Calculated properties

1. monoclinic TlHCl2 [P21/m], ultrathin sheet, layer count 2: r²SCAN+rVV10 cleavage energy 0.15 J/m²